Within DFT-r2SCAN, rhombohedral B₁₂Cs₃H₁₂I (R3̄m, no. 166) is found to have a band centre from the valence band top (filled shells, I 5p) of -0.28 eV.